Computed values

We ran revTPSS on TiMo2Sb in Ama2 and found that its calculated VBM–CBM gap is 0.0 eV.